Calculated properties

Within r2SCAN+rVV10, a neutral Sc atom on Al's site in pristine AlN(11$\bar{2}$0) (in-plane supercell area of 1.07 nm²) (remark: its k-points omit Γ, so the gap may be too wide) is found to have a highest occupied level of the slab (with Sc in the third atomic layer, relative to vacuum) of -6.06 eV, a lowest unoccupied level of the slab (with Sc in the third atomic layer, relative to vacuum) of -2.05 eV, a highest occupied level of the slab (with Sc in the fourth atomic layer, relative to vacuum) of -6.10 eV and a lowest unoccupied level of the slab (with Sc in the fourth atomic layer, relative to vacuum) of -2.08 eV.

Within DFT-r2SCAN, InAlP$_{2}$ (P-4m2) with a substitutional Cd concentration of 3.4×10²⁰/cm³ (3.12% of Al lattice sites) (atomically ordered alloy, neutral dopants on a regular lattice, r2SCAN cell of the dopant-free crystal, SOC off) (remark: not checked against measurements) is found to have a scattering potential of the dopant for valence band holes (product of cell volume and r.m.s. matrix element, wave vector change 0.48 Å⁻¹, 0.17 eV from the band edge) of 160 eV Å³.

A Cl atom (bonded to W) of intact adsorbed WCl5 on clean (111) surface of iridium (θ = 0.98 nm⁻²) was studied in PBEsol ΔSCF on r2SCAN+rVV10 geometries (remark: not checked against measurements; a charge-transfer final state, so the main line may lie higher), where its Cl 2p3/2 binding energy shift relative to Cl bonded to H in gas-phase HCl (work function of the adsorbate-free surface added) equals -3.92 eV.

Within r2SCAN + T-matrix and Boltzmann transport, C on Se's site in zinc-blende ZnSe in F-43m (charge -2, no free-carrier scattering, 1e20 defects/cm³) (remark: this method missed its lab check on dopants that give free carriers) is found to have an average phonon-defect relaxation rate 1/τ at 0.5 THz, mass mismatch only of 0.018 ns⁻¹, an average phonon-defect relaxation rate 1/τ at 1 THz, mass mismatch only of 0.30 ns⁻¹, an average phonon-defect relaxation rate 1/τ at 1.5 THz, mass mismatch only of 1.8 ns⁻¹, an average phonon-defect relaxation rate 1/τ at 2 THz, mass mismatch only of 7.8 ns⁻¹ and an average phonon-defect relaxation rate 1/τ at 3 THz, mass mismatch only of 26 ns⁻¹.

An O atom (bonded to 2 Ga and 1 Zn; 2.70 Å from the defect) at an O vacancy with one H 4.1 Å away (charge -1; as H on metal; the missing O was bonded to 2 Ga and 1 Zn; the metals nearest to the vacant site are Zn at 1.3 Å, Ga at 1.4 Å, Ga at 2.5 Å, Ga at 3.3 Å and Ga at 3.7 Å) in amorphous Ga-Zn oxide (Ga:Zn = 2:1) was studied in LAK on r2SCAN geometries (remark: such values missed their lab check; a learned potential made the glass; metals trap two of the electrons; includes a lasting rearrangement of the glass), where its ¹⁷O NMR quadrupolar coupling parameter C_Q equals 4.51 MHz.

An O atom (bonded to 3 In; 3.84 Å from the defect) at interstitial H (charge +1; as a hydroxyl; nearest metals In at 2.6 Å, In at 2.7 Å, In at 2.8 Å, In at 2.9 Å and In at 3.0 Å) in In-Zn-O in the amorphous phase (In:Zn at. ratio 5:1) was studied in HSE06 on r2SCAN geometries (remark: such values missed their lab check; a learned potential made the glass), where its ¹⁷O NMR quadrupolar coupling parameter C_Q equals -3.04 MHz.

gaseous InC12H32NOSi2, the monomer of In2(CH2SiMe3)4(dmae)2 (CH2SiMe3 has SMILES C[Si](C)(C)[CH2-]) (of the crystal in space group C2/c, Z = 2 (primitive cell)) was studied in rev-vdW-DF2, where its total dipole moment μ$_{tot}$ equals 4.78 D.

Within r2SCAN ΔSCF on r2SCAN+rVV10 geometries, an O atom (in H2IO3Si; bonded to H and O; accepting an H bond from O, donating an H bond to O) of the adsorbed product of the step O-SiH2I* + O3 → O-SiHI(OOOH)* (earlier: SiH2I2 binds at O-H and loses I as HI) on low-cristobalite SiO$_{2}$ (101) facet terminated by single silanols at 4.9/nm² (θ = 0.61 nm⁻²) (remark: its lab check passed, but had no case like this; the product may have lower forms) is found to have a BE(O 1s) relative to E$_{vac}$ of the surface prior to adsorption (single-line experimental calibration) of 539.77 eV, an O 1s CLS relative to the substrate component of 1.80 eV, an initial-state component of the O 1s binding energy shift with respect to the substrate line of 1.89 eV and a final-state (screening) contribution to the O 1s binding energy shift from the substrate line of -0.09 eV.

the gas-phase abstraction step Al(CH$_{3}$CH(CH$_{3}$)O)(CH$_{3}$)$_{2}$ + NH$_{2}$ → Al(CH$_{3}$C(CH$_{3}$)O)(CH$_{3}$)$_{2}$ + NH$_{3}$ was studied in ωB97X-D3(BJ), where its q$_{Hirshfeld}$(Al) in product 1 equals 0.62 e, its N-H bond length in the second product (bond formed by the reaction) equals 1.01 Å, its N–H Mayer bond order in the second product (new bond) equals 1.00 and its Hirshfeld partial charge q(N) in the second product equals -0.33 e.

Rh(acac)(CO)$_{2}$(ads) → Rh(CO)$_{2}$(ads) + acac(ads) on Rh(211) at a precoverage of 5.6 Al nm⁻² (1.78 nm² cell, acac: acetylacetonate) was studied in optB88-vdW//rev-vdW-DF2 (remark: the same calculation in rev-vdW-DF2 missed its lab check on clean surfaces' barriers; it may split as it lands; the barrier may be too high, as the path starts above the reactants' lowest state; further bonds break past the saddle), where its activation energy from the adsorbed reactant equals 1.64 eV.

Ta on Hf's site next to Y on Hf's site in monoclinic HfO2 in P21/c (charge +1, spin 1/2, about C1 symmetry, nucleus: O with 2 Hf at 2.14 to 2.15 Å and 1 Y at 2.37 Å, with the most spin) was studied in DFT-HSE06, where its p-orbital spin population in the atom's PAW sphere equals 0.637 electrons.

An O atom (bonded to 1 Ga and 2 Zn; 2.53 Å from the defect) at interstitial H (charge -1; as H on metal; nearest metals Ga at 1.6 Å, Ga at 1.8 Å, Ga at 2.8 Å, In at 3.0 Å and Ga at 3.2 Å) in amorphous oxide with a metal composition of In:Ga:Zn = 1:2:1 was studied in DFT-r2SCAN (remark: such values missed their lab check; a learned potential made the glass; usually not the lowest form at this charge), where its ¹⁷O NMR quadrupolar coupling parameter C_Q equals 5.74 MHz and its EFG tensor asymmetry equals 0.37.

Within DFT-r2SCAN, an O atom (bonded to 3 Ga at 1.91 to 1.98 Å) in Ga-Zn-O in the amorphous phase (Ga:Zn at. ratio 5:1) (no defects, quench #8) (remark: such values missed their lab check; a learned potential made the glass) is found to have a ¹⁷O NMR quadrupolar coupling parameter C_Q of 5.90 MHz and an EFG tensor asymmetry of 0.20.

$\mathrm{F_{O}}$-$\mathrm{F_{O}}$ in rock salt magnesium oxide (charge +1, spin 1/2, about D2h symmetry, nucleus: O with 6 Mg at 2.02 to 2.14 Å, 2.02 Å from the atom with the most spin, mean of 4 alike) was studied in r2SCAN on HSE06 geometries (remark: this charge is never the stable one), where its site spin magnetisation (Voronoi-cell integration) equals 0.006 electrons.

An O atom (neighbours Ga at 1.86 Å (which has 4 O), Ga at 1.88 Å (3 O), Ga at 1.95 Å (5 O); 2.89 Å from the defect) at an O vacancy holding one H (charge 0; as H on metal; the missing O was bonded to 3 Ga; nearest metals Ga at 1.7 Å, Ga at 2.5 Å, Ga at 2.7 Å, Ga at 3.2 Å and Ga at 3.7 Å) in am-Ga$_{2}$O$_{3}$ was studied in LAK on r2SCAN geometries (remark: a learned potential made the glass; this form is never the stable one in HSE06), where its s-orbital spin population in the atom's PAW sphere equals 0.009 electrons and its p-orbital spin population in the atom's PAW sphere equals 0.050 electrons.

A C atom (bonded to 3 H and C; one of 4 alike) of intact adsorbed Si(OEt)4 on bare TiN (100) substrate (θ = 0.86 nm⁻²) was studied in PBEsol ΔSCF on r2SCAN+rVV10 geometries (remark: its lab check passed, but had no case like this; the hole is probably overscreened in this small cell), where its C 1s core-level binding energy (CLBE, Fermi-level reference, aligned to one measured peak) equals 286.03 eV.

Within DFT-HSE06, N substituting for O, with H added, near the a-HfO$_{2}$/a-In$_{3}$GaZn$_{2}$O$_{8}$ interface (6.4 Å deep in a-In$_{3}$GaZn$_{2}$O$_{8}$, measured from interface 1) (remark: one site in one model; the passivant doesn't stay bonded at the defect; its depth differs with its charge; this method missed its lab check) is found to have an A$_{iso}$(14N) of the atom with the highest spin population, q = +5 of 45.9 MHz.

Within rev-vdW-DF2, CH3NCH2 adsorbed on Si-terminated NbSi2(10-12) precovered with 5.9 C per nm² (1.53 nm² cell) (remark: the surface itself rearranges; the layer rearranges into a lower form than its reference; the layer has a lower arrangement that the search missed; the search may have missed a lower arrangement of the layer; the layer is metastable) is found to have a q$_{ads}$ (Bader) of -1.29 e, a ΔΦ$_{ads}$ of -0.34 eV and a highest harmonic vibrational frequency of the adsorbate of 3033 cm^-1.

the reaction MoO2(acac)2* → MoO(acac)2* + O* on Mo(110) precovered with 1.7 acac per nm² (1.75 nm² cell, acac: acetylacetonate) was studied in rev-vdW-DF2 (remark: the saddle has no imaginary mode on a rigid slab; the layer rearranges into a higher form than its reference, and a lower one may exist; the search may have missed a lower arrangement of the layer), where its r(Mo···O) of the scissile bond in the transition structure equals 2.27 Å, its q$_{ads}$(TS), net Bader charge equals -3.33 e and its ZPE difference between transition state and initial state equals -0.06 eV.

Within transition-state theory with Eckart tunneling on PBE0-D3(BJ)//ωB97X-D3(BJ), the protonolysis channel of the gas-phase RhF$_{6}$ + (CH$_{3}$)$_{3}$CNH$_{2}$ reaction leading to Rh((CH$_{3}$)$_{3}$CNH)F$_{5}$ + HF (remark: the same calculation in ωB97M-V missed its lab check on rates; in ωB97M-V at 300 °C it's limited by collisions, so only an upper bound; overstated, as the saddle lies below the reactants) is found to have a log10 of the high-pressure-limit rate constant (cm³ molecule⁻¹ s⁻¹) at 100 °C of -9.5, a log10 of the high-pressure-limit rate constant (cm³ molecule⁻¹ s⁻¹) at 200 °C of -9.5, a log10 of the high-pressure-limit rate constant (cm³ molecule⁻¹ s⁻¹) at 300 °C of -9.4 and a log10 of the high-pressure-limit rate constant (cm³ molecule⁻¹ s⁻¹) at 400 °C of -9.4.

Within B3LYP-D4/C-PCM, the third transition state in the aqueous cleavage of the Si-N bond of Si(NHSiH3)F2-NHSiH3 (a cluster model of silicon nitride) by HF with HCl (3 further explicit waters, etchant at 1 mol/L, its parts already together, associative path; at this point: Si-O forms) is found to have a length of the Si–N bond to the leaving group of 1.856 Å, a magnitude of the imaginary wavenumber of 101 cm^-1, a Si···O distance for the bond being formed of 2.969 Å and an attack angle relative to the bond to the leaving group of 65 degrees.

$\mathrm{Ge_{i}}$ in hexagonal WC (tungsten carbide) in P$\bar{6}$m2 was studied in optB86b-vdW on r2SCAN geometries (remark: not checked against measurements; it pushes an atom of C off its site), where its Ge defect formation energy (reference: elemental bulk Ge) equals 8.80 eV.

Sr-substituted polar orthorhombic Hf$_{0.5}$Zr$_{0.5}$O$_{2}$ with Sr on 3.12% of cation sites and 1.56% of the O sites vacant to compensate it ((001) epitaxial film, biaxial strain of -2%, alloy modelled by one Zr$_{16}$Hf$_{15}$SrO$_{63}$ SQS, spatially uniform switching via a tetragonal structure) was studied in r2SCAN+rVV10, where its average anion displacement relative to the cations equals 0.545 Å and its effective charge per anion over the polarisation reversal path equals -2.04 e.

gaseous BMe2(OSiMe3) (name: dimethyl(trimethylsiloxy)borane) was studied in binary-encounter-Bethe (BEB) theory on G0W0 levels//ωB97X-D3(BJ) (remark: not checked against measurements), where its electron-impact total ionization cross section (TICS) at 12 eV equals 0.408 Å², its electron-impact total ionization cross section (TICS) at 15 eV equals 2.31 Å², its electron-impact total ionization cross section (TICS) at 20 eV equals 7.74 Å², its electron-impact total ionization cross section (TICS) at 30 eV equals 15.4 Å², its electron-impact total ionization cross section (TICS) at 50 eV equals 21.5 Å² and its electron-impact total ionization cross section (TICS) at 70 eV equals 22.7 Å².

Within DFT-r2SCAN, an O atom (bonded to 1 In and 3 Zn at 1.95 to 2.29 Å) in amorphous oxide with a metal composition of In:Ga:Zn = 5:1:6 (no defects, quench #5) (remark: such values missed their lab check; a learned potential made the glass) is found to have a ¹⁷O NMR quadrupolar coupling parameter C_Q of 3.82 MHz and an EFG tensor asymmetry of 0.46.

Within RPBE//rev-vdW-DF2, Co(CH$_{2}$CHCH$_{2}$)/CoSi$_{2}$(110) with mixed Co/Si termination (remark: the same calculation in rev-vdW-DF2 missed its lab check) is found to have a formation energy (reference species: Co(s), CH$_{4}$(g), H$_{2}$(g)) of 2.39 eV.

Within DD-PBE0 on HSE06 geometries, $\mathrm{Ga_{Al}}$-$\mathrm{C_{N}}$ in 2H-aluminum nitride (charge 0, spin 1/2, about C1 symmetry, nucleus: Al with 3 N at 1.88 to 1.91 Å and 1 C at 1.94 Å, 1.94 Å from the atom with the most spin) (remark: the isotropic part lacks core polarization) is found to have a ²⁷Al Fermi contact coupling A$_{iso}$ of -19.9 MHz and an axial part b of the aluminum-27 hyperfine interaction (A∥ = A$_{iso}$ + 2b) of 2.92 MHz.

Randomly distributed Ru_W substitutional defects in cubic W (tungsten) in Im$\bar{3}$m (3.0 defects per 100 lattice sites) was studied in DFT-PBEsol, where its typical nearest-neighbour Ru–Ru separation equals 5.32 Å, its typical nearest-neighbor distance from Ru to W equals 2.72 Å and its typical nearest-neighbour W–W separation equals 2.71 Å.

gaseous Sr(O2CH)2 (name: bis(formato)strontium) was studied in binary-encounter-Bethe (BEB) theory on Hartree-Fock orbitals with an ωB97M-V threshold (remark: not checked against measurements), where its k$_{iz}$ (Maxwellian, T$_{e}$ = 2 eV) equals 1.4e-16 m³/s and its k$_{iz}$ (Maxwellian, T$_{e}$ = 3 eV) equals 1.4e-15 m³/s.

the Bi_6 cluster on a 1T-PtSe$_{2}$ monolayer (lowest-lying isomer found, unreacted with the support) was studied in HSE06+D3(BJ)//r2SCAN+rVV10 (remark: the same calculation in r2SCAN+rVV10 missed its lab check), where its cluster binding energy per atom vs. separated adatoms on the surface (positive = bound) equals 1.55 eV, its cohesive energy per atom of the adsorbed cluster, including its bonding to the surface, vs. free atoms (positive = bound) equals 2.40 eV and its fragmentation energy into adsorbed clusters of 4 and 2 atoms equals 1.28 eV.

O interstitial near the o-Hf$_{0.5}$Zr$_{0.5}$O$_{2}$(100)/a-Al$_{2}$O$_{3}$ interface (0.6 Å into the orthorhombic Hf0.5Zr0.5O2 from interface 1, bonded to 1 Al + 1 Hf + 1 O + 1 Zr at charge +2, bonded to 1 Al + 1 Hf + 1 Zr at charge -2) was studied in DFT-HSE06 (remark: one site in one model; the defect moves or rebonds away from this site; this method missed its lab check), where its A$_{iso}$(17O) of the atom with the highest spin population, q = -1 equals -41.5 MHz.

the sixth transition state in the aqueous cleavage of the Si-O bond of SiF3-OSiH3 (a cluster model of SiO2) by NH2OH (by its O) (3 further explicit waters, etchant at 1 mol/L, associative path; at this point: Si-O breaks) was studied in ωB97M-V/SMD//B3LYP-D4, where its Si-O Wiberg bond order (bond to the leaving group) equals 0.03, its intrinsic atomic orbital (IAO) charge on the Si center equals 2.00 e and its IAO partial charge of the leaving oxygen atom equals -0.92 e.